Relaxed structures from a DFT study of Ga on Pt's site at the 1/2⟨110⟩ 60° dislocation in Pt (Fm-3m)

They can include metastable forms and reference structures, such as a clean host or a free molecule. Learned potentials proposed many of the starting structures, and made any amorphous part.

The defect in the dipole's cell (GaPt629), relaxed in PBEsol with the first 420 atoms held:
630
Lattice="42.2779 0 -0.6929 1.1936 27.1104 0.6847 0 0 8.3149" pbc="T T T"
Pt 19.886 1.14 -0.294
Pt 26.504 3.087 -0.287
Pt 40.86 10.074 -0.264
Pt 42.398 12.442 -0.335
Pt 14.929 1.365 -0.198
Pt 28.166 5.28 -0.194
Pt 23.306 5.441 -0.23
Pt 25.012 7.633 -0.173
Pt 39.349 7.726 -0.17
Pt 31.406 2.979 -0.138
Pt 41.211 3.319 -0.053
Pt 33.006 5.25 -0.098
Pt 37.839 5.403 -0.083
Pt 29.799 7.508 -0.136
Pt 34.577 7.553 -0.115
Pt 39.685 1.034 0.012
Pt 36.293 3.096 -0.031
Pt 6.497 8.136 0.16
Pt 19.104 19.406 0.208
Pt 3.283 10.302 0.276
Pt 1.832 7.935 0.397
Pt 19.376 26.111 0.375
Pt 3.902 3.552 0.641
Pt 0.425 5.613 0.55
Pt 2.385 1.282 0.67
Pt 5.384 5.79 0.67
Pt 7.409 1.505 0.841
Pt 42.799 23.824 0.782
Pt 22.359 1.022 1.047
Pt 17.409 1.259 1.143
Pt 24.053 3.176 1.091
Pt 40.049 12.33 1.115
Pt 41.607 14.702 1.062
Pt 12.444 1.446 1.191
Pt 19.124 3.394 1.151
Pt 9.064 3.68 1.159
Pt 30.59 5.237 1.244
Pt 25.738 5.352 1.16
Pt 20.866 5.542 1.173
Pt 15.929 5.752 1.247
Pt 27.405 7.556 1.227
Pt 22.625 7.728 1.214
Pt 41.734 7.829 1.162
Pt 38.498 9.97 1.181
Pt 33.849 3.011 1.324
Pt 14.135 3.605 1.255
Pt 35.419 5.313 1.308
Pt 40.266 5.507 1.277
Pt 10.762 5.854 1.346
Pt 32.19 7.507 1.269
Pt 36.963 7.631 1.253
Pt 17.899 7.949 1.26
Pt 13.284 8.148 1.343
Pt 24.306 9.941 1.27
Pt 19.616 10.17 1.302
Pt 37.2 0.908 1.405
Pt 42.171 1.156 1.377
Pt 38.747 3.204 1.353
Pt 8.763 8.133 1.436
Pt 14.958 10.408 1.369
Pt 21.236 12.392 1.36
Pt 16.558 12.638 1.411
Pt 2.049 26.11 1.411
Pt 7.009 26.345 1.436
Pt 10.299 10.499 1.458
Pt 11.866 12.784 1.473
Pt 18.149 14.861 1.467
Pt 13.451 15.044 1.499
Pt 8.742 15.061 1.545
Pt 15.062 17.283 1.539
Pt 10.327 17.362 1.539
Pt 7.154 19.589 1.536
Pt 3.893 21.74 1.505
Pt 8.726 21.892 1.52
Pt 5.439 24.047 1.453
Pt 5.625 10.413 1.583
Pt 7.17 12.741 1.56
Pt 4.032 14.919 1.631
Pt 5.595 17.263 1.58
Pt 2.381 19.417 1.591
Pt 16.719 19.502 1.596
Pt 11.931 19.631 1.558
Pt 13.566 21.857 1.617
Pt 10.327 24.161 1.561
Pt 4.186 8.041 1.68
Pt 0.937 10.184 1.742
Pt 2.468 12.557 1.679
Pt 0.869 17.07 1.684
Pt 18.426 21.693 1.653
Pt 20.14 23.853 1.695
Pt 15.229 24.049 1.711
Pt 21.849 25.993 1.715
Pt 11.971 26.372 1.709
Pt 16.908 26.219 1.792
Pt 2.878 5.714 1.933
Pt 1.406 3.435 2.005
Pt 4.893 1.414 2.082
Pt 41.839 25.987 2.124
Pt 6.46 3.672 2.175
Pt 42.273 19.314 2.337
Pt 42.398 12.442 2.437
Pt 19.886 1.14 2.478
Pt 9.943 1.492 2.474
Pt 26.504 3.087 2.484
Pt 21.594 3.28 2.498
Pt 23.306 5.441 2.541
Pt 40.859 10.074 2.507
Pt 14.929 1.365 2.573
Pt 31.406 2.979 2.634
Pt 16.637 3.508 2.587
Pt 28.166 5.28 2.577
Pt 18.411 5.65 2.59
Pt 8.079 5.824 2.644
Pt 29.799 7.508 2.636
Pt 25.012 7.633 2.599
Pt 39.349 7.726 2.602
Pt 20.252 7.835 2.617
Pt 36.293 3.096 2.741
Pt 41.211 3.319 2.719
Pt 11.615 3.668 2.662
Pt 33.006 5.25 2.674
Pt 37.839 5.403 2.688
Pt 13.394 5.828 2.683
Pt 34.577 7.553 2.657
Pt 15.576 8.061 2.684
Pt 21.955 10.049 2.667
Pt 17.285 10.295 2.717
Pt 39.685 1.034 2.783
Pt 11.017 8.177 2.773
Pt 12.629 10.482 2.798
Pt 18.898 12.518 2.77
Pt 14.214 12.732 2.826
Pt 2.986 23.939 2.84
Pt 4.534 26.236 2.789
Pt 6.497 8.136 2.932
Pt 7.97 10.47 2.898
Pt 9.519 12.784 2.899
Pt 15.803 14.967 2.87
Pt 11.096 15.078 2.904
Pt 17.423 17.193 2.923
Pt 7.96 17.331 2.938
Pt 12.695 17.344 2.923
Pt 4.767 19.512 2.939
Pt 9.541 19.634 2.925
Pt 1.466 21.637 2.916
Pt 6.312 21.83 2.886
Pt 11.142 21.902 2.95
Pt 7.883 24.131 2.87
Pt 9.486 26.403 2.935
Pt 3.283 10.302 3.048
Pt 4.817 12.664 3.001
Pt 6.387 15.004 2.968
Pt 3.231 17.173 3.01
Pt 19.104 19.406 2.98
Pt 14.325 19.58 2.967
Pt 15.994 21.783 3.035
Pt 12.779 24.121 3.044
Pt 1.679 14.814 3.077
Pt 17.681 23.958 3.103
Pt 19.376 26.111 3.147
Pt 1.832 7.935 3.169
Pt 14.443 26.308 3.173
Pt 0.425 5.613 3.322
Pt 2.385 1.282 3.441
Pt 3.902 3.552 3.412
Pt 5.385 5.79 3.442
Pt 7.409 1.505 3.613
Pt 42.799 23.824 3.553
Pt 22.359 1.022 3.818
Pt 41.607 14.702 3.833
Pt 17.409 1.259 3.915
Pt 24.053 3.176 3.863
Pt 19.124 3.394 3.923
Pt 9.064 3.68 3.931
Pt 25.738 5.352 3.931
Pt 20.866 5.543 3.944
Pt 41.734 7.829 3.933
Pt 40.049 12.33 3.886
Pt 12.444 1.446 3.963
Pt 14.135 3.605 4.027
Pt 30.59 5.237 4.016
Pt 40.266 5.507 4.048
Pt 15.929 5.752 4.018
Pt 32.19 7.507 4.04
Pt 27.405 7.556 3.998
Pt 36.963 7.631 4.025
Pt 22.625 7.728 3.986
Pt 17.9 7.949 4.032
Pt 24.306 9.941 4.042
Pt 38.498 9.97 3.953
Pt 42.171 1.156 4.149
Pt 33.849 3.011 4.096
Pt 38.747 3.204 4.125
Pt 35.419 5.313 4.079
Pt 10.763 5.854 4.118
Pt 13.284 8.148 4.114
Pt 19.616 10.17 4.074
Pt 14.958 10.408 4.14
Pt 21.236 12.392 4.132
Pt 37.2 0.908 4.177
Pt 8.763 8.133 4.208
Pt 10.299 10.499 4.23
Pt 16.558 12.638 4.183
Pt 11.866 12.784 4.245
Pt 18.149 14.861 4.239
Pt 5.439 24.047 4.225
Pt 2.049 26.11 4.182
Pt 7.009 26.345 4.208
Pt 7.17 12.741 4.331
Pt 13.451 15.044 4.271
Pt 8.742 15.061 4.316
Pt 15.062 17.283 4.311
Pt 10.327 17.362 4.311
Pt 7.153 19.589 4.308
Pt 11.931 19.631 4.33
Pt 3.893 21.74 4.277
Pt 8.726 21.892 4.292
Pt 10.327 24.161 4.332
Pt 5.625 10.413 4.355
Pt 2.468 12.557 4.45
Pt 4.032 14.919 4.403
Pt 5.595 17.263 4.352
Pt 2.381 19.417 4.362
Pt 16.719 19.502 4.367
Pt 18.426 21.693 4.425
Pt 13.566 21.857 4.389
Pt 4.186 8.041 4.452
Pt 0.937 10.184 4.514
Pt 0.869 17.07 4.456
Pt 20.14 23.853 4.467
Pt 15.229 24.049 4.482
Pt 21.849 25.992 4.487
Pt 11.971 26.372 4.48
Pt 16.908 26.219 4.564
Pt 2.878 5.714 4.705
Pt 1.406 3.435 4.777
Pt 4.894 1.414 4.854
Pt 6.46 3.672 4.947
Pt 41.839 25.987 4.895
Pt 42.273 19.314 5.109
Pt 19.886 1.14 5.25
Pt 9.943 1.492 5.246
Pt 42.398 12.442 5.208
Pt 14.929 1.365 5.345
Pt 26.504 3.087 5.256
Pt 21.594 3.28 5.27
Pt 28.166 5.28 5.349
Pt 23.306 5.441 5.313
Pt 40.859 10.074 5.279
Pt 31.406 2.979 5.406
Pt 16.638 3.508 5.359
Pt 11.615 3.668 5.433
Pt 33.006 5.25 5.445
Pt 18.412 5.65 5.362
Pt 8.079 5.824 5.416
Pt 29.799 7.508 5.408
Pt 25.012 7.633 5.37
Pt 34.577 7.553 5.428
Pt 39.349 7.726 5.373
Pt 20.252 7.835 5.389
Pt 21.955 10.049 5.439
Pt 36.293 3.096 5.513
Pt 41.211 3.319 5.491
Pt 37.839 5.403 5.46
Pt 13.394 5.828 5.455
Pt 15.576 8.061 5.456
Pt 11.017 8.177 5.545
Pt 17.285 10.295 5.489
Pt 18.898 12.518 5.542
Pt 39.685 1.034 5.555
Pt 12.629 10.482 5.569
Pt 14.214 12.732 5.597
Pt 15.803 14.967 5.641
Pt 2.986 23.939 5.612
Pt 7.883 24.131 5.642
Pt 4.534 26.236 5.56
Pt 6.497 8.136 5.703
Pt 7.97 10.47 5.67
Pt 9.519 12.784 5.67
Pt 6.387 15.004 5.739
Pt 11.096 15.078 5.675
Pt 17.423 17.193 5.695
Pt 7.96 17.331 5.71
Pt 12.695 17.344 5.695
Pt 4.767 19.512 5.711
Pt 9.541 19.634 5.697
Pt 14.325 19.58 5.739
Pt 1.465 21.637 5.688
Pt 6.312 21.83 5.658
Pt 11.142 21.902 5.722
Pt 9.486 26.403 5.706
Pt 3.283 10.302 5.819
Pt 4.817 12.664 5.772
Pt 1.679 14.814 5.848
Pt 3.231 17.173 5.782
Pt 19.104 19.406 5.751
Pt 15.994 21.783 5.807
Pt 12.779 24.121 5.815
Pt 1.832 7.935 5.94
Pt 17.68 23.958 5.875
Pt 19.376 26.111 5.919
Pt 14.443 26.308 5.944
Pt 0.425 5.613 6.093
Pt 2.385 1.282 6.213
Pt 3.902 3.552 6.184
Pt 5.385 5.79 6.213
Pt 42.799 23.824 6.325
Pt 7.409 1.505 6.384
Pt 22.359 1.022 6.59
Pt 24.053 3.176 6.634
Pt 41.607 14.702 6.605
Pt 17.409 1.259 6.687
Pt 12.444 1.446 6.735
Pt 19.124 3.394 6.695
Pt 9.064 3.68 6.702
Pt 25.738 5.352 6.703
Pt 20.866 5.543 6.716
Pt 41.734 7.829 6.705
Pt 38.498 9.97 6.725
Pt 40.049 12.33 6.658
Pt 14.135 3.605 6.798
Pt 30.59 5.237 6.788
Pt 40.266 5.507 6.82
Pt 15.929 5.752 6.79
Pt 32.19 7.507 6.812
Pt 27.405 7.556 6.77
Pt 36.963 7.631 6.797
Pt 22.625 7.728 6.758
Pt 17.9 7.949 6.803
Pt 24.306 9.941 6.814
Pt 19.616 10.17 6.846
Pt 37.2 0.908 6.948
Pt 42.171 1.156 6.921
Pt 33.849 3.011 6.867
Pt 38.747 3.204 6.897
Pt 35.419 5.313 6.851
Pt 10.762 5.854 6.889
Pt 13.284 8.148 6.886
Pt 14.958 10.408 6.912
Pt 21.236 12.392 6.904
Pt 8.763 8.133 6.98
Pt 10.299 10.499 7.002
Pt 16.558 12.638 6.954
Pt 11.866 12.784 7.017
Pt 18.149 14.861 7.011
Pt 13.451 15.044 7.042
Pt 3.893 21.74 7.048
Pt 5.439 24.047 6.996
Pt 2.049 26.11 6.954
Pt 7.009 26.345 6.979
Pt 5.625 10.413 7.126
Pt 7.17 12.741 7.103
Pt 8.742 15.061 7.088
Pt 5.595 17.263 7.123
Pt 15.062 17.283 7.083
Pt 10.327 17.362 7.083
Pt 2.381 19.417 7.134
Pt 16.719 19.502 7.139
Pt 7.153 19.589 7.08
Pt 11.931 19.631 7.101
Pt 8.726 21.892 7.063
Pt 10.327 24.161 7.104
Pt 4.186 8.041 7.224
Pt 2.468 12.557 7.222
Pt 4.032 14.919 7.174
Pt 0.869 17.07 7.227
Pt 18.426 21.693 7.196
Pt 13.566 21.857 7.16
Pt 20.14 23.853 7.239
Pt 0.937 10.184 7.286
Pt 15.229 24.049 7.254
Pt 21.849 25.992 7.259
Pt 16.908 26.219 7.336
Pt 11.971 26.372 7.252
Pt 1.406 3.435 7.549
Pt 2.878 5.714 7.477
Pt 4.893 1.414 7.625
Pt 6.46 3.672 7.718
Pt 41.839 25.987 7.667
Pt 42.273 19.314 7.88
Pt 9.943 1.492 8.018
Pt 21.594 3.28 8.042
Pt 16.637 3.508 8.131
Pt 18.411 5.65 8.134
Pt 11.615 3.668 8.205
Pt 8.079 5.824 8.187
Pt 13.393 5.828 8.227
Pt 20.252 7.835 8.16
Pt 15.576 8.061 8.227
Pt 21.955 10.049 8.211
Pt 11.017 8.177 8.317
Pt 17.285 10.295 8.261
Pt 12.629 10.482 8.341
Pt 18.898 12.518 8.314
Pt 4.533 26.236 8.332
Pt 7.97 10.47 8.442
Pt 14.214 12.732 8.369
Pt 9.519 12.784 8.442
Pt 15.803 14.967 8.413
Pt 11.096 15.078 8.447
Pt 6.312 21.83 8.429
Pt 2.986 23.939 8.384
Pt 7.883 24.131 8.414
Pt 4.817 12.664 8.544
Pt 6.387 15.004 8.511
Pt 17.423 17.193 8.467
Pt 7.96 17.331 8.482
Pt 12.695 17.344 8.467
Pt 4.767 19.512 8.483
Pt 9.541 19.634 8.468
Pt 14.325 19.58 8.511
Pt 1.465 21.637 8.46
Pt 11.142 21.902 8.493
Pt 9.485 26.403 8.478
Pt 1.679 14.814 8.62
Pt 3.231 17.173 8.554
Pt 15.994 21.783 8.578
Pt 17.68 23.958 8.647
Pt 12.779 24.121 8.587
Pt 14.443 26.308 8.716
Pt 24.828 0.914 -0.367
Pt 29.764 0.764 -0.28
Pt 39.258 14.589 -0.26
Pt 36.134 9.881 -0.16
Pt 37.696 12.228 -0.212
Pt 31.402 9.781 -0.119
Pt 26.668 9.851 -0.117
Pt 28.28 12.098 -0.077
Pt 32.986 12.086 -0.126
Pt 29.865 14.374 -0.053
Pt 34.556 14.407 -0.14
Pt 31.422 16.681 -0.055
Pt 34.725 0.8 -0.013
Pt 23.578 12.272 -0.045
Pt 25.17 14.496 0.01
Pt 20.491 14.74 0.061
Pt 26.771 16.729 0.052
Pt 22.111 16.963 0.119
Pt 28.461 18.99 0.067
Pt 31.056 21.258 0.083
Pt 23.828 19.184 0.16
Pt 25.818 21.38 0.176
Pt 20.868 21.592 0.249
Pt 27.611 23.528 0.173
Pt 29.299 25.684 0.241
Pt 32.692 23.468 0.275
Pt 22.614 23.739 0.269
Pt 24.328 25.874 0.279
Pt 34.332 25.644 0.586
Pt 36.348 21.349 0.758
Pt 37.834 23.591 0.781
Pt 39.35 25.863 0.753
Pt 41.306 21.53 0.87
Pt 27.293 0.823 1.029
Pt 39.892 19.209 1.013
Pt 38.441 16.846 1.137
Pt 28.954 3.015 1.154
Pt 35.341 12.14 1.223
Pt 36.908 14.484 1.19
Pt 35.207 19.007 1.236
Pt 32.246 0.738 1.262
Pt 29.035 9.795 1.27
Pt 33.769 9.81 1.253
Pt 30.633 12.063 1.287
Pt 25.926 12.167 1.323
Pt 32.211 14.35 1.294
Pt 33.747 16.677 1.284
Pt 27.514 14.405 1.367
Pt 22.83 14.614 1.423
Pt 29.094 16.654 1.397
Pt 30.683 18.947 1.413
Pt 24.44 16.838 1.476
Pt 19.772 17.083 1.526
Pt 26.14 19.071 1.515
Pt 28.357 21.298 1.511
Pt 30.122 23.456 1.543
Pt 21.476 19.298 1.577
Pt 33.662 21.313 1.574
Pt 23.323 21.483 1.603
Pt 25.1 23.624 1.605
Pt 26.809 25.766 1.625
Pt 31.789 25.642 1.73
Pt 35.274 23.471 2.024
Pt 36.839 25.73 2.112
Pt 40.326 23.708 2.187
Pt 38.852 21.43 2.257
Pt 24.827 0.914 2.405
Pt 40.79 16.961 2.445
Pt 29.761 0.762 2.492
Pt 39.258 14.59 2.511
Pt 37.532 19.105 2.488
Pt 36.134 9.88 2.612
Pt 32.988 12.069 2.647
Pt 37.696 12.227 2.56
Pt 34.556 14.402 2.63
Pt 36.094 16.735 2.602
Pt 31.401 9.775 2.654
Pt 26.667 9.853 2.654
Pt 28.278 12.094 2.694
Pt 23.578 12.272 2.726
Pt 29.864 14.351 2.719
Pt 31.426 16.631 2.73
Pt 34.721 0.797 2.758
Pt 25.169 14.497 2.783
Pt 20.49 14.74 2.833
Pt 26.764 16.729 2.827
Pt 32.941 19.001 2.751
Pt 22.111 16.961 2.892
Pt 28.434 18.979 2.851
Pt 23.823 19.184 2.937
Pt 30.98 21.261 2.852
Pt 25.803 21.38 2.947
Pt 27.599 23.521 2.943
Pt 20.865 21.591 3.021
Pt 22.611 23.738 3.041
Pt 29.29 25.681 3.016
Pt 32.661 23.45 3.051
Pt 24.327 25.873 3.05
Pt 34.317 25.634 3.356
Pt 36.346 21.348 3.529
Pt 39.346 25.862 3.523
Pt 41.306 21.53 3.641
Pt 37.829 23.591 3.552
Pt 27.292 0.823 3.8
Pt 39.89 19.209 3.782
Pt 28.954 3.015 3.925
Pt 38.44 16.845 3.908
Pt 32.244 0.737 4.033
Pt 29.034 9.795 4.043
Pt 33.769 9.81 4.027
Pt 35.341 12.14 3.996
Pt 36.908 14.484 3.96
Pt 35.217 19.003 4.015
Pt 30.632 12.061 4.062
Pt 25.926 12.168 4.096
Pt 32.212 14.347 4.06
Pt 27.515 14.407 4.14
Pt 33.75 16.678 4.065
Pt 22.83 14.616 4.195
Pt 29.095 16.656 4.169
Pt 30.691 18.938 4.185
Pt 24.444 16.842 4.251
Pt 19.772 17.083 4.298
Pt 26.158 19.076 4.289
Pt 21.477 19.299 4.349
Pt 28.342 21.295 4.285
Pt 33.674 21.308 4.34
Pt 30.112 23.448 4.323
Pt 23.321 21.484 4.377
Pt 25.098 23.624 4.378
Pt 26.807 25.766 4.397
Pt 31.785 25.639 4.5
Pt 35.275 23.473 4.794
Pt 36.84 25.731 4.882
Pt 38.856 21.428 5.028
Pt 40.326 23.708 4.958
Pt 24.828 0.914 5.176
Pt 40.789 16.961 5.216
Pt 29.762 0.763 5.263
Pt 37.696 12.227 5.332
Pt 39.259 14.589 5.283
Pt 37.535 19.103 5.263
Pt 31.402 9.78 5.427
Pt 26.668 9.852 5.426
Pt 36.134 9.881 5.384
Pt 32.986 12.084 5.421
Pt 34.555 14.406 5.402
Pt 36.099 16.737 5.374
Pt 34.725 0.799 5.529
Pt 28.28 12.098 5.466
Pt 23.577 12.272 5.497
Pt 29.866 14.369 5.492
Pt 31.426 16.665 5.512
Pt 25.17 14.497 5.554
Pt 20.491 14.74 5.604
Pt 26.777 16.735 5.601
Pt 32.898 19.018 5.554
Pt 31.048 21.241 5.619
Pt 22.113 16.964 5.663
Pt 28.499 18.999 5.657
Pt 23.832 19.186 5.709
Pt 25.814 21.383 5.721
Pt 27.607 23.528 5.715
Pt 20.868 21.592 5.793
Pt 32.681 23.459 5.823
Pt 22.614 23.739 5.814
Pt 29.297 25.681 5.789
Pt 24.328 25.874 5.822
Pt 34.328 25.642 6.127
Pt 36.361 21.347 6.299
Pt 37.837 23.592 6.322
Pt 39.351 25.863 6.294
Pt 41.307 21.53 6.413
Pt 27.294 0.826 6.572
Pt 39.893 19.209 6.556
Pt 28.954 3.016 6.697
Pt 36.908 14.485 6.733
Pt 38.442 16.846 6.681
Pt 32.248 0.739 6.805
Pt 29.035 9.797 6.814
Pt 33.769 9.814 6.798
Pt 30.632 12.073 6.833
Pt 35.341 12.143 6.767
Pt 32.207 14.376 6.837
Pt 33.759 16.681 6.832
Pt 35.203 19.01 6.783
Pt 25.924 12.162 6.867
Pt 27.511 14.399 6.91
Pt 29.107 16.676 6.941
Pt 22.83 14.615 6.966
Pt 24.445 16.841 7.019
Ga 30.675 19.003 6.97
Pt 19.773 17.083 7.069
Pt 26.165 19.075 7.053
Pt 21.476 19.299 7.12
Pt 28.37 21.324 7.061
Pt 33.698 21.325 7.117
Pt 23.329 21.485 7.147
Pt 30.146 23.447 7.089
Pt 25.106 23.625 7.15
Pt 26.811 25.769 7.169
Pt 31.795 25.645 7.272
Pt 35.294 23.48 7.565
Pt 40.328 23.708 7.731
Pt 36.848 25.734 7.654
Pt 38.856 21.428 7.801
Pt 40.79 16.96 7.988
Pt 37.53 19.107 8.032
Pt 36.099 16.739 8.147
Pt 32.89 19.021 8.265
